{"formula": "half-Heusler TiCoSb", "case": "(111) surface plane, top layer Ti, then Co, from the bulk band edges", "xc": "r²SCAN", "EA [eV]": 2.83}
{"formula": "Ge0.625V0.375S", "sg": "#62", "case": "random-alloy phase", "xc": "r2SCAN+rVV10", "average magnitude of the local V spin moment (atomic spheres) [Bohr magnetons]": 2.40}
{"formula": "cementite-type Co3C", "case": "(031) surface plane, top layer C, then 2 Co", "xc": "r²SCAN", "azimuthally averaged tensile surface stress [N/m]": 2.9}
{"formula": "ZnGaAlO4", "sg": "#74", "case": "(110) surface plane, top layer a half layer of Zn, then 2 O", "xc": "r²SCAN", "perpendicular relaxation of the outermost zinc atoms away from the slab's central plane [angstrom]": -0.58}
{"formula": "CaGa2O4", "sg": "#33", "case": "N incorporated on the O sublattice, 4a position (0.09, 0.13, 0.52), optimal growth conditions for forming this defect", "xc": "r2SCAN with HSE06 band edges", "ΔEf(q = +3) with the Fermi energy at the VBM [eV]": -2.22, "ΔEf(q = +2) with the Fermi energy at the VBM [eV]": -1.13, "ΔEf(q = 0) with the Fermi energy at the VBM [eV]": 2.54, "ΔEf(q = -1) with the Fermi energy at the VBM [eV]": 5.31}
{"formula": "Na2CdCl4", "sg": "#55", "case": "(010) surface plane, top layer Na, then Cl and, on the other side, top layer Cl, then Cd", "xc": "r²SCAN", "average surface energy of the two slab faces [J/m²]": 0.25, "ESS − EV (filled surface states) [eV]": 0.37, "average tensile surface stress (τ11 + τ22)/2 [N/m]": 0.2}
{"formula": "RbVO2(SeO4)·3H2O", "sg": "#4", "case": "(001) surface plane, top layer O, then H", "xc": "r²SCAN", "surface energy [J/m²]": 0.21}
{"formula": "LaOs4B4", "sg": "#86", "case": "(110) surface plane, top layer a half layer of La, then B", "xc": "r²SCAN", "perpendicular relaxation of the outermost lanthanum atoms away from the slab's central plane [angstrom]": -0.20}